amorphous SiO2 with a methylated surface, used as a model of SiOCH, having 2.8 Si-CH3 and 1.4 OH per square nanometer, reaction [C4H10O3Si]H* + RuO4 → [C4H10O3Si]ORuO2(OH)* at a full inhibitor layer of butyltrihydroxysilane (bound by Si(nBu)(OH)3 → SiC4H11O3* + H*; 2.8 per nm²), 1.45 nm² supercell | HSE06-D3(BJ)//r2SCAN+rVV10 (remark: not checked against measurements; an unconfirmed saddle; its electronic state is in doubt; one patch of a glass that a learned potential made; the slab may have a lower form) | ΔETS (vs. separated reactants) 0.47 eV | activation energy from the adsorbed state 0.97 eV
amorphous Si3N4, surface groups: 4.3 NH2/nm² + 4.3 NH/nm², reaction N-[C2H6ClSi]* + HfCl4 → N-HfCl3* + [C2H6ClSi]Cl at a full inhibitor layer of dichlorodimethylsilane (bound by SiMe2Cl2 + H* → SiC2H6Cl* + HCl; 2.6 per nm²), 1.16 nm² supercell | HSE06-D3(BJ)//r2SCAN+rVV10 (remark: not checked against measurements; a higher saddle may lie on the way; its edge-sharing tetrahedra may be unusually reactive; one patch of a glass that a learned potential made; the slab has a lower form) | ΔETS (vs. separated reactants) 2.29 eV | activation energy from the adsorbed state 3.04 eV
bare Ru(0001), reaction [C2H5O]* + HfCp(NMe2)3 → NMe2* + [C2H5O]Hf(C5H5)(NMe2)2 (HfCp(NMe2)3 = (cyclopentadienyl)tris(dimethylamido)hafnium) at a full inhibitor layer of ethanol (bound by EtOH → C2H5O* + ½ H2; 5.7 per nm²), 1.57 nm² cell | rev-vdW-DF2//r2SCAN+rVV10 (remark: not checked against measurements; a lower path may exist; an inhibitor lifts off the surface, over an unknown barrier; from a constrained structure, not a true saddle) | ΔETS (vs. separated reactants) 1.38 eV | activation energy from the adsorbed state 1.93 eV